HfZrSe2Te2 (P2/m) by BEEF-vdW (remark: without LO-TO splitting) => ω_max(Γ) 211 cm-1